First-principles data

Calculations on the gas-phase reaction ReI5 → ReI4 + I with PBE0-D3(BJ) (remark: a ground state's spin is unsure) yield a ΔH_diss(298 K) of the bond of 138.2 kJ mol⁻¹ and a reaction entropy change at 298 K, 1 bar of 147 J/(mol K).
With ωB97M(2)//PBE0-D3(BJ), we obtain for the gas-phase reaction B(SiH3)3 → B(SiH3)2 + SiH3 (remark: not checked against measurements) a ΔH_diss(298 K) of the bond of 343.4 kJ mol⁻¹.
Calculations on the gas-phase reaction Mo(NEt2)5 → Mo(NEt2)4 + NEt2 with ωB97M(2)//PBE0-D3(BJ) (remark: not checked against measurements) yield a ΔH_diss(298 K) of the bond of 108.2 kJ mol⁻¹.
With ωB97M(2)//PBE0-D3(BJ), we obtain for the gas-phase reaction TeMe(vinyl) → TeMe + vinyl (remark: not checked against measurements; spin-orbit coupling is treated only roughly) a ΔH_diss(298 K) of the bond of 265.4 kJ mol⁻¹.
With ωB97M-V//PBE0-D3(BJ), we obtain for the gas-phase reaction SiMe3(hfac) → SiMe3 + hfac (hfac: hexafluoroacetylacetonato) (remark: not checked against measurements) a ΔH_diss(298 K) of the bond of 455.8 kJ mol⁻¹, a G(products) − G(reactants) at 298 K and 1 bar of 397 kJ mol⁻¹, a G(products) − G(reactants) at 500 K and 1 bar of 355 kJ mol⁻¹ and a G(products) − G(reactants) at 700 K and 1 bar of 313 kJ mol⁻¹.
With PBE0-D3(BJ), we obtain for the gas-phase reaction AuMe(OH2) → AuMe + H2O (remark: this method missed its lab check) a ΔH_diss(298 K) of the bond of 65.8 kJ mol⁻¹ and a reaction entropy change at 298 K, 1 bar of 115 J/(mol K).
Calculations on the gas-phase reaction ScCl3(OMe2) → ScCl3 + Me2O with PBE0-D3(BJ) (remark: not checked against measurements) yield a ΔH_diss(298 K) of the bond of 138.6 kJ mol⁻¹ and a reaction entropy change at 298 K, 1 bar of 144 J/(mol K).
Calculations on the gas-phase reaction PMe2(NiPr2) → PMe2 + NiPr2 with CCSD(T)//PBE0-D3(BJ) (remark: not checked against measurements) yield a ΔH_diss(298 K) of the bond of 285.5 kJ mol⁻¹.